{"compound": "gallium bismuth antimonide (Ga2BiSb)", "space_group": "P-4m2", "method": "mBEEF", "remark": "doubtful: the cell isn't fully relaxed", "calculated band-gap energy [eV]": 0.00}
{"compound": "LaBiRuAlO6", "space_group": "R3", "system": "at p = 3 GPa", "method": "PBEsol", "mean density of states in a window of roughly ±0.2 eV centred on EF [states/eV per atom]": 0.438, "spin polarization near the Fermi level [%]": -82.98, "largest single-site spin moment (m_max) [Bohr magnetons]": 0.603}
{"compound": "intermetallic TaIr3", "space_group": "P63/mmc", "method": "SevenNet-0 (machine-learned potential)", "E_form [eV per atom]": -0.66}
{"compound": "yttrium scandium aluminum nitride (YScAlN3)", "space_group": "P3m1", "system": "under uniaxial strain of +1.6% in the [1-100] direction, other dimensions fixed", "method": "HSE06", "calculated band-gap energy [eV]": 1.36}
{"compound": "SrMgC2O6", "space_group": "R-3", "method": "r²SCAN", "E_form [eV per atom]": -2.35}
{"compound": "La2AlGe", "space_group": "Amm2", "method": "PBEsol", "remark": "without LO-TO splitting", "highest phonon wavenumber at q = 0 (without LO–TO splitting) [1/cm]": 282}
{"compound": "intermetallic MnAu2Ga", "space_group": "Fm-3m", "system": "ε_[110] = +1.2%, uniaxial", "method": "WC", "mean density of states in a window of roughly ±0.2 eV centred on EF [states/eV per atom]": 0.427, "mean Fermi velocity ⟨vF⟩ [10⁵ m/s]": 7.717, "spin polarization near the Fermi level [%]": -19.77, "largest single-site spin moment (m_max) [Bohr magnetons]": 3.881}
{"compound": "ordered ZnSe0.5Te0.5", "space_group": "R3m", "expt.": "ZnSe0.5Te0.5 (alloy, F-43m): band gap = 2.12 eV", "method": "r2SCAN0", "calculated smallest direct gap [eV]": 2.488}
{"compound": "Hf2NiSi2", "space_group": "Immm", "method": "r2SCAN+rVV10", "atomic volume [Å^3/atom]": 15.3}
{"compound": "In2Al3P4Sb", "space_group": "R3m", "method": "LDA", "atomic volume [Å^3/atom]": 23.6}
{"compound": "chromium sulfur bromide", "space_group": "Pmmn", "method": "rVV10", "E_form [eV per atom]": -0.93}
{"compound": "Cd4SSeTe2", "space_group": "R3m", "method": "LDA", "atomic volume [Å^3/atom]": 29.6}